DFT results

We ran r2SCAN on an In atom (neighbours O at 2.12, 2.15, 2.16, 2.20 and 2.28 Å; nearest metal Ga at 3.19 Å; 2.05 Å from the defect) at an O vacancy (charge +1; the missing O was bonded to 3 In; nearest metals In at 1.9 Å, In at 2.0 Å, In at 2.2 Å, Zn at 3.1 Å and In at 3.2 Å) in amorphous InGaZnO4 (remark: not checked against measurements; a learned potential made the glass; it may ionize in a larger cell; this method's Ga and In couplings were 30 to 70% too small in two measured radicals; the isotropic part lacks core polarization; this form is never the stable one in HSE06) and found that its isotropic hyperfine parameter a for In-115 is 347 MHz, its A_min(¹¹⁵In) (hyperfine principal value of smallest magnitude) is 332 MHz, its intermediate-magnitude principal value of the ¹¹⁵In hyperfine tensor is 334 MHz and its A_max(¹¹⁵In) (hyperfine principal value of largest magnitude) is 375 MHz.